DFT results

rVV10 predicts that a neutral tungsten vacancy (VW) (next to 1 S and 5 Se) in TaW3S3Se5 (Pm) (pure-element reservoirs, 24-atom supercell) has an energy of formation of 3.96 eV.
DFT (r2SCAN) predicts that a neutral Th-on-Ba antisite defect in BaThP₂O₈ (C2/c, monoclinic) (48-atom supercell, elemental reference states) has an energy of formation of 5.14 eV.
DFT (PBEsol) predicts that a neutral scandium vacancy (VSc) in Sc6InN7 (R-3) (pure-element reservoirs, 28-atom supercell) (remark: doubtful) has an energy of formation of 9.46 eV.
PET-MAD-S 1.6+D3(BJ) (machine-learned potential) predicts that a neutral sulfur-on-platinum antisite defect (SPt) in TiPtS4 (P-3m1) (pure-element reservoirs, 36-atom supercell) has an energy of formation of 2.61 eV.
OFR2 gives a neutral aluminum-on-magnesium antisite defect (AlMg) (14-fold site) in Mg4La5Al (P4/mmm) (pure-element reservoirs, 40-atom supercell) (remark: doubtful: it includes the strain energy of another functional's geometry) an energy of formation of -0.51 eV.
PET-MAD-S 1.6 (machine-learned potential) predicts that a neutral selenium-on-cadmium antisite defect (SeCd) in Pb2CdSe2Te (Immm) (pure-element reservoirs, 30-atom supercell) has an energy of formation of 2.25 eV.
OFR2 gives a neutral silver-on-aluminum antisite defect (AgAl) (site 4 of 4) in AgCuAl4 (P3m1) (pure-element reservoirs, 24-atom supercell) an energy of formation of 0.17 eV.
DFT (r2SCAN) predicts that a neutral platinum vacancy (VPt) (site 3 of 4) in YZr2Pt9 (P4/mmm) (pure-element reservoirs, 24-atom supercell) has an energy of formation of 2.31 eV.
hybrid DFT (HSE06) gives a neutral selenium vacancy (VSe) (next to 2 Cu and 1 Se) in CsCuSe4 (P2_12_12_1) (pure-element reservoirs, 48-atom supercell) (remark: doubtful: it includes the strain energy of another functional's geometry) an energy of formation of 0.74 eV.
hybrid DFT (HSE06) gives neutral interstitial helium (He_{i}) in lanthanum titanium trioxide (R-3c) (pure-element reservoirs, 30-atom supercell) (remark: doubtful: it includes the strain energy of another functional's geometry) an energy of formation of 2.06 eV.
vdW-DF-cx predicts that a neutral copper-on-ruthenium antisite defect (CuRu) in RuCu2O5 (C2/m) (pure-element reservoirs, 32-atom supercell) (remark: doubtful: it includes the strain energy of another functional's geometry) has an energy of formation of 3.92 eV.
HSE06+D3(BJ) predicts that a neutral S vacancy (site 4 of 4) in ZrW2MoS8 (Cm) (24-atom cell, from the pure elements) (remark: doubtful: it includes the strain energy of another functional's geometry) has an energy of formation of 2.78 eV.